Computed values

amorphous InGaZnO4 quenched at 3 K/ps, O atom (bonded to 3 Ga; 2.98 Å from the defect) at an O vacancy (charge 0; the missing O was bonded to 1 In and 2 Ga; nearest metals Ga at 1.5 Å, Ga at 1.7 Å, In at 2.4 Å, In at 3.2 Å and Ga at 3.6 Å)
functional: DFT (r2SCAN)
remark: not checked against measurements; a learned potential made the glass; with the core hole its sign may differ
initial-state contribution to the O 1s binding energy shift from the average over O atoms in the defect-free film: 0.58 eV
change in the atom's initial-state O 1s binding energy on introducing the defect: -0.24 eV